DFT results

C_Si + H near the 4H-SiC/SiO2 interface (polar faces), 6.4 Å deep in 4H-SiC, interface 2, C-face (000-1) 4H-SiC/SiO2 by r²SCAN (remark: one site in one model; not checked against measurements) -> H removal energy referenced to the free atom at E_F = E_v + E_g of 4H-SiC (positive if bound) 2.06 eV
rhombohedral LaAlO3 in R-3c, interstitial H, net spin 1 μB at charge 0 and 0 μB at charge -1 by DD-r2SCAN (remark: one charge is never the lowest (negative U); such values missed their lab check) -> Franck–Condon shift d_FC in charge state 0, from the geometry of charge state -1 1.44 eV, Franck–Condon shift d_FC in charge state -1, from the geometry of charge state 0 2.11 eV
single Si atom on a pristine freestanding 1H-WSe2 monolayer by HSE06-D3(BJ) on r2SCAN+rVV10 geometries (remark: barely checked against measurements; a lower state that displaces an atom of the sheet isn't counted) -> energy released on binding the free atom at its most stable site 1.38 eV
hydroxylated wurtzite ZnO(0001), with 5.6 bridging OH per nm², surface Zn atom (bonded to 3 O; 1.4 Å below the adsorbate-free surface's top heavy atom) beside intact adsorbed SiH4, coverage 0.92 per nm² by PBEsol ΔSCF on r2SCAN+rVV10 geometries (remark: its lab check passed, but had no case like this; the slab has an unscreened polarization field; the slab's own field lowers the top's lines by roughly 0.2 eV against the substrate's; its calibration, in a metal, may not carry over; at best metastable, as a reacted form is lower; a bond of the surface opens) -> binding energy E_b of the zinc 2p3/2 level with respect to the vacuum level of the surface without adsorbates (calibrated to one measured line) 1024.55 eV